First-principles data

Ga3PAs2 (Imm2, #44), -2.25% [001] uniaxial strain, lateral dimensions fixed by PBE → strain energy per atom 3.932 meV/atom, axial stress under uniaxial loading (tensile positive) -2.489 GPa
MgGaAlO4 (Imma), +1.5% biaxial strain in the (001) plane by PET-OMAD-S (machine-learned potential) → strain energy per atom 3.111 meV/atom, average in-plane normal stress (+ tensile, − compressive) 3.230 GPa
hcp La (P63/mmc), +1% biaxial strain in the (0001) plane by PBE (remark: doubtful) → strain energy per atom 1.040 meV/atom
InGaO3 (Cm, #8), +2.4% (001) biaxial strain by PET-OMat-S+D3(BJ) (machine-learned potential) → strain energy per atom 7.826 meV/atom, average in-plane normal stress (+ tensile, − compressive) 4.226 GPa
KLaSn2O6 (P4/mmm, #123), +0.8% (001) biaxial strain by PBEsol → strain energy per atom 1.624 meV/atom, average in-plane normal stress (+ tensile, − compressive) 2.433 GPa
cubic BaMoO3, -1% (110) biaxial strain by PBEsol → strain energy per atom 2.804 meV/atom, average in-plane normal stress (+ tensile, − compressive) -3.442 GPa
Zr2N2S (P-3m1, #164), biaxially strained by +2.4% in the (11-20) plane, cell otherwise fixed by PET-OMat-S+D3(BJ) (machine-learned potential) → strain energy per atom 17.84 meV/atom, average in-plane normal stress (+ tensile, − compressive) 7.880 GPa
YGe2SbTe5 (P3m1, #156), +0.8% axial strain in the [0001] direction by LDA → strain energy per atom 0.299 meV/atom, axial stress under uniaxial loading (tensile positive) 0.490 GPa
In2Ga3N2As3 (Imm2, #44), +1% [100] uniaxial strain, lateral dimensions fixed by PET-MAD-S 1.6 (machine-learned potential) → strain energy per atom 0.935 meV/atom, axial stress under uniaxial loading (tensile positive) 1.525 GPa
GeSi2O6 (C2, #5), +2% axial strain in the [100] direction by PBE → strain energy per atom 1.082 meV/atom, axial stress under uniaxial loading (tensile positive) 1.275 GPa
NbSeTe (P3m1, #156), +1.5% (0001) biaxial strain by PBE+D3(BJ) → strain energy per atom 4.751 meV/atom, average in-plane normal stress (+ tensile, − compressive) 2.377 GPa
TaWMo2Se8 (Pmm2, #25), +1% (010) biaxial strain by PBE+D3(BJ) → strain energy per atom 2.554 meV/atom, average in-plane normal stress (+ tensile, − compressive) 2.102 GPa
MgSiO3 (magnesium metasilicate) (Cm, #8), biaxially strained by +1.5% in the (100) plane, cell otherwise fixed by SevenNet-0 (machine-learned potential) (remark: doubtful: it relaxed to a cell whose proportions differ from the given one's by over 8%) → strain energy per atom 4.185 meV/atom, average in-plane normal stress (+ tensile, − compressive) 4.114 GPa
Al3As2Sb (I-4m2, #119), +1.5% axial strain in the [001] direction by MACE-MPA-0 (machine-learned potential) → strain energy per atom 0.873 meV/atom, axial stress under uniaxial loading (tensile positive) 0.753 GPa
ordered Hf0.5Zr0.5SSe, nanosheet, in-plane εxx = εyy = +2% by PBE → strain energy per atom 8.176 meV/atom, avg. in-plane σ2D (tension > 0) 1.578 N/m
ordered Sc0.5In0.25Ga0.25N (P2_1/m, #11), -0.8% (001) biaxial strain by PBEsol → strain energy per atom 2.039 meV/atom, average in-plane normal stress (+ tensile, − compressive) -3.730 GPa
ordered In0.25Al0.75P0.5As0.5 (Pmm2, #25), +0.8% axial strain in the [100] direction by MACE-MPA-0 (machine-learned potential) → strain energy per atom 0.465 meV/atom, axial stress under uniaxial loading (tensile positive) 0.797 GPa
Hf2PtNiSn2 (R3m, #160), +1.5% (0001) biaxial strain by PBEsol → strain energy per atom 7.186 meV/atom, average in-plane normal stress (+ tensile, − compressive) 3.910 GPa
TaVN2 (Pmm2, #25), -3% [100] uniaxial strain, lateral dimensions fixed by PET-OMAD-S (machine-learned potential) → strain energy per atom 21.63 meV/atom, axial stress under uniaxial loading (tensile positive) -24.86 GPa
delafossite PdCoO2, +2.4% axial strain in the [11-20] direction by PET-OMAD-S (machine-learned potential) → strain energy per atom 4.528 meV/atom, axial stress under uniaxial loading (tensile positive) 5.926 GPa
BaSrTi2O6 (Fm-3m), +0.5% biaxial strain in the (001) plane by PBEsol → strain energy per atom 0.582 meV/atom, average in-plane normal stress (+ tensile, − compressive) 1.805 GPa
PtCu (P3m1, #156), biaxially strained by +2.25% in the (0001) plane, cell otherwise fixed by MEAM (force field) → strain energy per atom 19.45 meV/atom, average in-plane normal stress (+ tensile, − compressive) 9.341 GPa
MoCrC2 (P6_3/mmc, #194), biaxially strained by +1% in the (0001) plane, cell otherwise fixed by PBEsol → strain energy per atom 4.400 meV/atom, average in-plane normal stress (+ tensile, − compressive) 7.679 GPa
ordered Si0.125Ge0.875 (P-43m, #215), -1% (001) biaxial strain by MS2 → strain energy per atom 2.199 meV/atom, average in-plane normal stress (+ tensile, − compressive) -1.492 GPa